| Formula | Space group | Case | Theory | Remark | Result |
|---|---|---|---|---|---|
| CaGa4 | I4/mmm | r2SCAN structure | r2SCAN+SOC | - | ρλ along the a axis at constant λ 16.7 ×10⁻¹⁶ Ω m²; ρλ along the c axis at constant λ 52.1 ×10⁻¹⁶ Ω m²; resistivity times electron mean free path (same λ for all states, from the directional mean of the conductivity) 21.5 ×10⁻¹⁶ Ω m² |
| gaseous GeH3Ph | - | name: phenylgermane | B2GP-PLYP-D3(BJ)//ωB97X-D3(BJ) | not checked against measurements | IE_v 9.21 eV; adiabatic IP 8.97 eV |
| diamond (C) | - | Cl_C, charge +2, spin 1/2, about C3v symmetry, nucleus: C with 4 C at 1.54 to 1.55 Å, 2.54 Å from the atom with the most spin, mean of 6 alike | r2SCAN on HSE06 geometries | - | Voronoi spin population of the atom 0.007 electrons |
| O vacancy in the vicinity of the a-SiO2/a-Al2O3 interface | - | 0.5 Å into the amorphous SiO2 from interface 1, total charge +1, reaction: H in the O vacancy → the vacancy + H on a nearby anion | HSE06 | one path at one site in one model; more than one step, with one saddle converged; not checked against measurements | forward energy barrier 1.80 eV |
| Si0.5Ge0.5(100)-(2×1) slab whose dimer atoms each carry one H | - | N atom (bonded to 3 C; one of 2 alike) of intact adsorbed 1,3-dimethylimidazol-2-ylidene, adsorbed at a surface density of 0.82 × 10¹⁴ per cm² | r2SCAN on r2SCAN+rVV10 geometries | one random arrangement of the alloy; at best metastable, as a reacted form is lower; a bond of the surface opens | Bader charge on N in the ground state -1.32 e |
| gaseous SiH2(iBu) | - | name: dihydrido(isobutyl)silicon | CCSD(T)//ωB97X-D3(BJ) | not checked against measurements | IE_v 7.91 eV; adiabatic IP 6.78 eV; EA_vert 0.65 eV; E(neutral) − E(anion) at the anion's equilibrium geometry 1.75 eV |
| Mo(110) with half a monolayer of O adsorbed at three-fold hollows in a (2×1) pattern | - | Mo atom (in Cl4Mo; bonded to 4 Cl, and to 2 O of the surface) of reacted MoCl5 (split into Cl4Mo (on Mo and O) and Cl (on Mo)), adsorbed at a surface density of 0.89 × 10¹⁴ per cm² | r2SCAN ΔSCF on r2SCAN+rVV10 geometries | not checked against measurements; other products may be lower; about the mean of a spin-split line; less sure for a transition metal in a compound | Mo 3d5/2 core-level shift vs. Mo bonded to 6 C in gaseous molybdenum hexacarbonyl (adsorbate-free surface work function added) -1.02 eV; initial-state part of the Mo 3d5/2 shift (relative to Mo bonded to 6 C in gaseous hexacarbonylmolybdenum, after adding the adsorbate-free surface's work function) 1.88 eV; final-state (screening) part of the Mo 3d5/2 shift (relative to Mo bonded to 6 C in gaseous hexacarbonylmolybdenum, after adding the adsorbate-free surface's work function) -2.90 eV |
| isolated system of one neutral barium atom and one neutral lanthanum atom | - | lowest-energy state found, with respect to the isolated atoms | scalar-relativistic LDA | not checked against measurements | E_int at R = 2.4 Å -0.084 eV; E_int at R = 2.6 Å -1.028 eV; E_int at R = 2.8 Å -1.379 eV |